Calculated properties

1. Zn4SeS3 [P-43m], Bi on Se's site, an ordered alloy: hybrid DFT (HSE06) (remark: this charge state isn't settled) shortest Bi–Zn bond length, q = -1 2.52 Å, off-center distance of the Bi dopant, charge state -1 0.01 Å